First-principles data

Calculations on an arsenic dopant on a sulfur site (As_S) (next to 1 Cu, 1 Mn and 2 Zr) in ZrMnCuS4 in #74 (substituted fraction x = 1/16) with HSE06 yield a near-Fermi-level density of states (DOS, window half-width ≈ 0.4 eV) of 0.222 states/eV per atom, an electron spin polarization in an energy window around EF of 85.41 %, a M_tot per cell of 15 μB and a largest on-site spin moment of 4.153 μB. With AM05, we obtain for MnCo2Sn in Fm-3m a near-Fermi-level density of states (DOS, window half-width ≈ 0.4 eV) of 0.473 states/eV per atom, an electron spin polarization in an energy window around EF of 38.32 % and a largest on-site spin moment of 3.126 μB. In the lab, MnCo2Sn (Fm-3m) shows an ordered moment of 3.6 μB (L2_1, for Mn). Calculations on the (11-20) surface of MgHgI2 in R-3m (8.2 Å film) with LDA (remark: doubtful: the cells may differ in a second way, such as a distortion that only some of them made, so their differences needn't come from the stated change) yield an ionization potential (IP) of 5.70 eV. With r2SCAN, we obtain for Ga3Ni2Ca3 in #11 a near-Fermi-level density of states (DOS, window half-width ≈ 0.4 eV) of 0.584 states/eV per atom. Calculations on a neutral selenium interstitial (Se_i) in HgCd2Se3 in #8 (30-atom supercell, referenced to the pure elements) with HSE06 (remark: doubtful: it includes the strain energy of another functional's geometry) yield an E_f of 1.55 eV. With rVV10, we obtain for a neutral tellurium vacancy defect (Vac_Te) in Zn4Se3Te in #25 (32-atom host supercell) a calculated widest band gap in the vicinity of the Fermi level of 1.224 eV and a calculated E_LUMO − E_HOMO of 1.224 eV. With r2SCAN, we obtain for the (11-20) face of Hf2CSb in #166 (thickness t = 8.5 Å) a near-Fermi-level density of states (DOS, window half-width ≈ 0.2 eV) of 0.428 states/eV per atom. With PBEsol, we obtain for the (010) face of Pb3SSe2 in #11 (thickness t = 4.3 Å) an ionization potential (IP) of 4.79 eV. Calculations on an aluminum dopant on a zinc site (Al_Zn) (site 1 of 3) in Zn5Mg2O7 in #12 (substituted fraction x = 1/15) with PBEsol (remark: doubtful) yield a substitution energy E_sub of -2.09 eV. Calculations on the (100) face of Pd2CoFe in #139 (thickness t = 7.5 Å) with HSE06 (remark: doubtful: the result may have an error that comes from the set-up or the analysis) yield a largest on-site spin moment of 3.491 μB. With LDA, we obtain for a film with its surfaces parallel to the (10-10) planes of Al3NiSc3Si2 (thickness: approx. 11 Å, indexing: ordered cell) a near-Fermi-level density of states (DOS, window half-width ≈ 0.2 eV) of 0.377 states/eV per atom. Calculations on a tellurium dopant on a scandium site (Te_Sc) in Sc4C3 in #220 (substituted fraction x = 1/16) with TPSS yield a calculated widest band gap in the vicinity of the Fermi level of 0.614 eV and a calculated E_LUMO − E_HOMO of 0.000 eV. Calculations on SnPdNi5Sr2 in #8 with HSE06 yield a near-Fermi-level density of states (DOS, window half-width ≈ 0.4 eV) of 0.389 states/eV per atom and an energy of mixing ΔE_mix (reference states: Sr2Pd6Sn and Sr2Ni6Sn, both in space group C2/m) of 7.109 meV/atom. With HSE06, we obtain for the (11-20) face of ZnPd2Mg6 in #164 (thickness t = 4.6 Å) (remark: doubtful: it includes the strain energy of another functional's geometry) a surface energy of 0.79 J m⁻². Calculations on a copper dopant on a nickel site (Cu_Ni) in Ni2SrF6 in #162 (substituted fraction x = 1/6) with LDA+U (remark: doubtful) yield a M_tot per cell of 9 μB and a largest on-site spin moment of 1.763 μB. Calculations on neutral antisite magnesium on the calcium sublattice (Mg_Ca) (site 2 of 2) in MgCa4Se5 in #166 (30-atom host supercell) with PBEsol yield a calculated widest band gap in the vicinity of the Fermi level of 1.996 eV and a calculated E_LUMO − E_HOMO of 1.996 eV. Calculations on a neutral indium interstitial (In_i) in GaCrInF6 in #5 (27-atom supercell, referenced to the pure elements) with r²SCAN+rVV10 (remark: doubtful: it includes the strain energy of another functional's geometry) yield an E_f of 0.60 eV. With rev-vdW-DF2, we obtain for a 2D slab of SnPd5Te2 in #139 (1L) a near-Fermi-level density of states (DOS, window half-width ≈ 0.2 eV) of 0.425 states/eV per atom. Calculations on PdPtGe2 in #31 with mBEEF yield a near-Fermi-level density of states (DOS, window half-width ≈ 0.4 eV) of 0.274 states/eV per atom. Calculations on a neutral germanium vacancy defect (Vac_Ge) in IrGeP in #31 (24-atom host supercell) with r2SCAN yield an average outward breathing displacement of the defect's nearest neighbours of 0.036 angstrom and a largest displacement of a host atom of 0.323 angstrom. With AM05, we obtain for a neutral hydrogen interstitial defect (H_i) in GaIr2 in #10 (Ga-rich limit, 24-atom supercell) (remark: doubtful: it includes the strain energy of another functional's geometry) an E_f of 0.44 eV. With PBEsol, we obtain for an arsenic dopant on a germanium site (As_Ge) (site 3 of 5) in Sn6Ge5Si5 in #156 (substituted fraction x = 1/15) a substitution energy E_sub of 0.18 eV. Calculations on GaIr7 in #225 with r2SCAN yield a near-Fermi-level density of states (DOS, window half-width ≈ 0.4 eV) of 0.769 states/eV per atom. Calculations on Zr2VS4Te2 in Cm with r²SCAN+D3(BJ) yield a mean interlayer spacing ⟨d⟩ of 6.588 angstrom.